Simulation summary

bare Ru(0001), reaction [CH3O3S]* + Ru(EtCp)2 → EtCp* + [CH3O3S]Ru(EtCp)* (Ru(EtCp)2 = bis(ethylcyclopentadienyl)ruthenium) at a full inhibitor layer of methanesulfonic acid (bound by MeSO3H → CH3SO3* + ½ H2; 5.7 per nm²), less one molecule per cell,, 1.57 nm² cell by r2SCAN+rVV10 (remark: not checked against measurements; from a constrained structure, not a true saddle) => transition-state energy (relative to the separated reactants) 6.97 eV, activation barrier (from the adsorbed state) 7.83 eV
methylated amorphous SiO2 (a model of SiOCH), with 2.8 Si-CH3 and 1.4 OH per nm², reaction C-H* + RuO4 → C-(RuO4·H)* at a full inhibitor layer of acetic acid (bound by AcOH + OH* → C2H3O2* + H2O; 0.7 per nm²), 1.45 nm² cell by r2SCAN+rVV10 (remark: not checked against measurements; one patch of a glass that a learned potential made; the slab may have a lower form) => transition-state energy (relative to the separated reactants) 0.75 eV, activation barrier (from the adsorbed state) 1.36 eV, shift of the transition-state energy by the inhibitor (inhibited less uninhibited surface, each at its best site) -0.03 eV, reaction energy (from the separated reactants to the adsorbed products) -0.92 eV
amorphous WO3 with 4.1 OH per nm² (a model of tungsten's native oxide), reaction O-[C3H9Si]* + MoCl5 → O-MoCl4* + [C3H9Si]Cl at a full inhibitor layer of (dimethylamino)trimethylsilane (bound by SiMe3(NMe2) + H* → SiC3H9* + C2H7N; 2.7 per nm²), 1.46 nm² cell by optB88-vdW//r2SCAN+rVV10 (remark: not checked against measurements; a surface atom is drawn up, over an unknown barrier; an unconfirmed saddle; one patch of a glass that a learned potential made) => transition-state energy (relative to the separated reactants) 1.58 eV, activation barrier (from the adsorbed state) 2.22 eV
amorphous TiO₂ surface bearing 4.1 OH groups per nm², reaction [C4H9S]* + Ru(EtCp)2 → EtCp* + [C4H9S]Ru(EtCp) (Ru(EtCp)2 = bis(ethylcyclopentadienyl)ruthenium) at a full inhibitor layer of butanethiol (bound by BuSH + OH* → C4H9S* + H2O; 2.7 per nm²), less one molecule per cell,, 1.46 nm² supercell by r2SCAN+rVV10 (remark: not checked against measurements; a higher saddle may lie on the way; from a constrained structure, not a true saddle; one patch of a glass that a learned potential made; the constraint may raise the top; the products lie above the transition state) => transition-state energy (relative to the separated reactants) 1.23 eV
Si₃N₄ in non-crystalline form, reaction Si-N + H2 → Si-H + H-N of one molecule with one Si-N bond, attack on the Si of one SiN4 unit, at a 1.66 Å bond selected for a low-lying TS and product, leaving N shared by 2 Si at an angle of 113° by r2SCAN on r2SCAN+rVV10 geometries (remark: barely checked against measurements; a learned potential made the glass; probably about 0.2 eV too low, to judge by coupled cluster on molecules; the attacked bond doesn't fully break) => transition-state energy (relative to the free gas and the empty glass) 1.89 eV, activation barrier (from the molecule's lowest state beside the bond) 0.16 eV
bare W(110) surface, reaction HfCl4 → HfCl3* + Cl* at a full inhibitor layer of benzenethiol (bound by PhSH → C6H5* + S* + ½ H2; 2.0 per nm²), 1.48 nm² supercell by optB88-vdW//r2SCAN+rVV10 (remark: not checked against measurements) => transition-state energy (relative to the separated reactants) -0.99 eV, activation barrier (from the adsorbed state) 0.24 eV, shift of the transition-state energy by the inhibitor (inhibited less uninhibited surface, each at its best site) 1.45 eV, reaction energy (from the separated reactants to the adsorbed products) -1.02 eV
bare Cu(111), reaction Hf(NMe2)4 → Hf(NMe2)3* + NMe2* (Hf(NMe2)4 = tetrakis(dimethylamido)hafnium) at a full inhibitor layer of ethanol (bound by EtOH → C2H5O* + ½ H2; 4.7 per nm²), 1.48 nm² cell by r2SCAN+rVV10 (remark: not checked against measurements; from a constrained structure, not a true saddle; includes a rearrangement of the surface; the inhibitors move aside, over an unknown barrier) => transition-state energy (relative to the separated reactants) 0.65 eV, activation barrier (from the adsorbed state) 1.29 eV
bare TiN(100), reaction [CH3O]* + Ru(EtCp)2 → EtCp* + [CH3O]Ru(EtCp) (Ru(EtCp)2 = bis(ethylcyclopentadienyl)ruthenium) at a full inhibitor layer of trimethoxy(propyl)silane (bound by Si(nPr)(OMe)3 → SiC5H13O2* + CH3O*; 1.7 per nm²), less one molecule per cell,, 1.78 nm² cell by optB88-vdW//r2SCAN+rVV10 (remark: not checked against measurements; an unconfirmed saddle; its electronic state is in doubt) => transition-state energy (relative to the separated reactants) 1.17 eV, activation barrier (from the adsorbed state) 2.33 eV
amorphous Al₂O₃ surface bearing 7.2 OH groups per nm², reaction [C11H19O2]* + MoO2Cl2 → Cl* + [C11H19O2]MoO2Cl* at a full inhibitor layer of 2,2,6,6-tetramethyl-3,5-heptanedione (enol) (bound by Hthd + OH* → C11H19O2* + H2O; 1.8 per nm²), less one molecule per cell,, 1.11 nm² supercell by HSE06-D3(BJ)//r2SCAN+rVV10 (remark: not checked against measurements; one patch of a glass that a learned potential made; the slab has a lower form) => transition-state energy (relative to the separated reactants) -0.37 eV, activation barrier (from the adsorbed state) 1.43 eV
bare Mo(110) surface, reaction MoO2Cl2 → MoO2Cl* + Cl* at a full inhibitor layer of (diethylamino)trimethylsilane (bound by SiMe3(NEt2) → C4H10N* + SiC3H9*; 1.3 per nm²), 1.54 nm² supercell by optB88-vdW//r2SCAN+rVV10 (remark: not checked against measurements; a lower path may exist; the inhibitors move aside, over an unknown barrier; the top may be a constrained point on the way into the layer) => transition-state energy (relative to the separated reactants) -0.54 eV
non-crystalline RuO₂ skin on Ru(0001) carrying 3.8 OH groups per nm² (native oxide of ruthenium, modelled), reaction [C6H5N]H* + Hf(NMe2)4 → [C6H5N]Hf(NMe2)3* + HNMe2 (Hf(NMe2)4 = tetrakis(dimethylamido)hafnium) at a full inhibitor layer of aniline (bound by aniline + OH* → C6H6N* + H2O; 3.8 per nm²), less one molecule per cell,, 1.57 nm² supercell by rev-vdW-DF2//r2SCAN+rVV10 (remark: not checked against measurements; its electronic state is in doubt; one patch of a glass that a learned potential made) => transition-state energy (relative to the separated reactants) 0.25 eV, activation barrier (from the adsorbed state) 1.07 eV, reaction energy (from the separated reactants to the adsorbed products) -0.87 eV, reaction energy (from the separated reactants to the separated products) -0.79 eV
amorphous HfO₂ surface bearing 6.7 OH groups per nm², reaction O-[C5H13O2Si]* + HfCp2Me2 → O-Hf(C5H5)2Me* + [C5H13O2Si]Me* (HfCp2Me2 = bis(cyclopentadienyl)dimethylhafnium) at a full inhibitor layer of trimethoxy(propyl)silane (bound by Si(nPr)(OMe)3 + H* → SiC5H13O2* + CH4O; 2.5 per nm²), less one molecule per cell,, 1.19 nm² supercell by optB88-vdW//r2SCAN+rVV10 (remark: not checked against measurements; an unconfirmed saddle; one patch of a glass that a learned potential made) => transition-state energy (relative to the separated reactants) 1.03 eV, activation barrier (from the adsorbed state) 2.31 eV
amorphous SiOCN with 11% H (modelled as Si40O40N18C10H14), reaction Si-O + H2O → Si-OH + H-O of one molecule with one Si-O bond, at one 1.63 Å bond picked as typical, with the attacked Si bonded to 2 O, 1 N and 1 C, and the leaving O to 2 Si at an angle of 126° to the bond by rev-vdW-DF2 on r2SCAN+rVV10 geometries (remark: barely checked against measurements; the glass is a bond-switching model; probably about 0.2 eV too low, to judge by coupled cluster on molecules; the attacked bond doesn't fully break) => transition-state energy (relative to the free gas and the empty glass) 1.32 eV, activation barrier (from the molecule's lowest state beside the bond) 2.05 eV
amorphous GeO2, reaction Ge-O + H2 → Ge-H + H-O of one molecule with one Ge-O bond, mean over 3 typical bonds by rev-vdW-DF2 on r2SCAN+rVV10 geometries (remark: barely checked against measurements; a learned potential made the glass; probably about 0.2 eV too low, to judge by coupled cluster on molecules; reducing the cations instead may be far more favourable) => transition-state energy (relative to the free gas and the empty glass) 1.98 eV, activation barrier (from the molecule's lowest state beside the bond) 2.05 eV
hydrogenated amorphous silicon carbide (a-SiC:H, 42 at.% H, Si₄₀C₄₄H₆₀ cell), reaction Si-H + H2 → Si-H + H2 of one molecule with one Si-H bond, local environment of one 1.47 Å bond selected for an energetically low transition state: target Si linked to 1 H and 3 C, outgoing H to 1 Si by r2SCAN+rVV10 (remark: barely checked against measurements; the glass is a bond-switching model; other bonds change too; probably about 0.2 eV too low, to judge by coupled cluster on molecules) => transition-state energy (relative to the free gas and the empty glass) 2.30 eV, activation barrier (from the molecule's lowest state beside the bond) 2.30 eV